First-principles data

TMS-functionalized α-cristobalite SiO₂(101) with 2.4 O-TMS and 2.4 OH per nm², C atom (in a molecule with no bond to the surface; bonded to H, O and C) of intact adsorbed butanal, θ = 0.61 nm⁻²
functional: PBEsol ΔSCF on r2SCAN+rVV10 geometries
remark: not checked against measurements; one of several forms of this termination; at best metastable, as a reacted form is lower; less sure, as electrons probably drifted into a level that the hole pulls down
core-level C 1s binding-energy shift (relative to C bonded to H, O and C in gaseous butanal): -0.94 eV

nitrided 4H-SiC/SiO₂ stack with (0001) and (000-1) interfaces, C atom (bonded to 1 F at 1.43 Å and 3 Si at 1.90 to 1.96 Å; bonded to the added F; 0.9 Å into the 4H-SiC from the interface at the C face (000-1) of 4H-SiC) at a C dangling bond (backed by three Si) with added F (charge 0; 0.2 Å into the 4H-SiC from the interface at the C face (000-1) of 4H-SiC) in a stack
functional: PBEsol ΔSCF on HSE06 geometries
remark: atoms' shifts narrowly missed their lab check; one small model of the interface
C 1s core-level shift (CLS) referenced to the same atom in the defect-free cell: 1.94 eV
C 1s chemical shift due to initial-state effects, relative to the same atom in the defect-free system: 1.99 eV
final-state component of the C 1s CLS vs. the same atom in the defect-free cell: -0.05 eV

hydroxylated monoclinic HfO₂ (-111) facet with 2.3 terminal OH and 2.3 μ-OH groups per nm², C atom (bonded to 3 H and N; one of 3 alike) of intact adsorbed Hf(NEtMe)4, θ = 0.76 nm⁻²
functional: HSE06 ΔSCF on r2SCAN+rVV10 geometries
remark: not checked against measurements
C 1s CLS referenced to C bonded to 3 H and N in free Hf(NMeEt)4, average of 4 like atoms: -0.57 eV